* MAX-phase Mo2GaC, fluorine dopant on a carbon site, 1 in 8: BEEF-vdW (remark: doubtful: it includes the strain energy of another functional's geometry) substitution energy 0.61 eV
* tetragonal TaNbCrRu(110) surface (P4mm), 4.4 Å film: HSE06 workfunction 4.43 eV
* Ta3WMn2, (101)-oriented slab, about 12 Å thick ({310} on the underlying cubic axes): HISS (remark: doubtful: the result may owe much to the strain of another method's geometry) workfunction 4.20 eV
* bcc elemental chromium(311) surface, 3.8 Å film: PBEsol+SOC (remark: doubtful) magnetization M 0.45 μB/atom
* Ir3Sn4 (R-3m): HSE06 (remark: doubtful: it includes the strain energy of another functional's geometry) E_f -0.31 eV per atom
* hexagonal MgTi2C (P63/mmc): PET-OMAD-S (machine-learned potential) bulk modulus B 90 GPa
* Li3PTe4 (Pmn21): HSE06 calculated band-gap energy 1.71 eV
* monoclinic CsTiTe2(001) surface (C2/c), 5.9 Å film: HSE06 highest spin magnetic moment among all atomic sites 0.956 μB
* rhombohedral LiCa3SbO6 (R-3c), tin dopant on an antimony site, 1 in 4: TPSS (remark: doubtful: it includes the strain energy of another functional's geometry) substitution energy 1.93 eV
* hexagonal LaCuGa (P-62m): r2SCAN+SOC density of electronic states g(E) within roughly 0.2 eV on either side of the Fermi level 0.537 states/eV per atom
* Mo2S3Te (C2/m), neutral Mo vacancy (next to 4 S and 2 Te), 24-atom cell, from the pure elements: PET-OMat-S (machine-learned potential) (remark: doubtful: it includes the strain energy of another functional's geometry) defect formation energy 4.73 eV
* Rb2YScS4 (P-3m1), (11-20) surface, 9.8 Å film: HSE06 surface formation energy 0.55 J m-2